With PBEsol, we obtain for cleavage along a (0001) plane doped with S at Co sites in Co [P63/mmc, No. 194] (S areal density 4.78 nm⁻², i.e. 1 per 4 in-plane primitive cells, uncharged cell, interlayer spacing 1.98 Å at the cut) a rigid separation energy (at a rigid opening of 0.25 Å) of 0.346 J/m², a rigid separation energy (at a rigid opening of 0.45 Å) of 0.880 J/m², a rigid separation energy (at a rigid opening of 0.5 Å) of 1.023 J/m², a rigid separation energy (at a rigid opening of 0.65 Å) of 1.449 J/m², a rigid separation energy (at a rigid opening of 0.9 Å) of 2.091 J/m² and a rigid separation energy (at a rigid opening of 1.4 Å) of 2.999 J/m². Calculations on an O atom (bonded to 2 Ga and 1 Zn at 1.83 to 1.94 Å) in reduced-density amorphous InGaZnO4 (ρ = 5.24 g cm⁻³) (pristine structure from quench run 4) with r2SCAN (remark: such values missed their lab check; a learned potential made the glass) yield a quadrupole coupling C_Q of ¹⁷O of 4.89 MHz and a field-gradient asymmetry η of 0.67. With PBE0-D3(BJ)//ωB97X-D3(BJ), we obtain for the gas-phase ion-pair formation e⁻ + InMe2(PH3) → InMe2⁻ + PH3⁺ + e⁻ (remark: not checked against measurements) a thermochemical threshold energy at 0 K of 8.84 eV. Calculations on a layer of adsorbed CN on Mo/Si-terminated tetragonal MoSi2(110) (slab cell with a surface area of 1.25 nm²) with RPBE//rev-vdW-DF2 (remark: not checked against measurements) yield a mean formation energy per adsorbate (0.8 per nm², against CH4(g), NH3(g) and H2(g)) of 2.81 eV, a mean formation energy per adsorbate (2.4 per nm², against CH4(g), NH3(g) and H2(g)) of 2.79 eV, a mean formation energy per adsorbate (5.6 per nm², against CH4(g), NH3(g) and H2(g)) of 2.99 eV and a mean formation energy per adsorbate (6.4 per nm², against CH4(g), NH3(g) and H2(g)) of 3.07 eV. Calculations on a Te_O center in monoclinic ZrO2 (on O bonded to 3 Zr at 2.09 Å on average, magnetization 1 μB per cell at charge +3 and 0 μB per cell at charge +2, not the lowest-energy form at charge +3) with DD-r2SCAN (remark: it has rearranged away from the named sites; one charge is never the lowest (negative U); the host also self-traps holes; such barriers missed their lab check, and real ones can be far lower) yield a classical capture barrier from the configuration-coordinate curves (hole capture at charge +2) of 0.69 eV and a Marcus capture barrier (hole capture at charge +2) of 0.50 eV. With r2SCAN+rVV10, we obtain for the band of the C-H stretch of CH bonded to two C and Hf (5 modes per cell) at the reacting site before the step O-H* + O-Hf(C5H5)(NMe2)2* → (O)2Hf(C5H5)(NMe2)* + HNMe2 (earlier: HfCp(NMe2)3 binds at O-H and loses NMe2 as HNMe2) on amorphous SiO2 with 4.1 OH per nm² (1.5 nm² cell) (remark: such values missed their lab check in r2SCAN+rVV10; one small patch, and a learned potential made the glass) a harmonic wavenumber (intensity-weighted mean) of 3226 cm-1, an anharmonic wavenumber (Morse estimate) of 3102 cm-1 and a harmonic wavenumber with D in place of H of 2395 cm-1. With r2SCAN, we obtain for a Co_In center in cubic In2O3 (neutral defect on the S6 indium site) a distance from Co to O (the 6 nearest O) of 1.99 Å and a stretching force constant between Co and O (the 6 nearest O) of 2.8 eV/Å². With transition-state theory on ωB97M(2)//PBE0-D3(BJ), we obtain for the gas-phase reaction AlBr3 + H2O → AlBr2(OH) + HBr (remark: not checked against measurements; the saddle lies below the separated products; the reactants first form a complex; the barrier from the reactants' complex may be much higher) a log10 of the rate per molecule in s⁻¹ under 100 Pa of the co-reactant (200 °C) of 4.3, a log10 of the rate per molecule in s⁻¹ under 100 Pa of the co-reactant (300 °C) of 4.2 and a log10 of the rate per molecule in s⁻¹ under 100 Pa of the co-reactant (400 °C) of 4.2.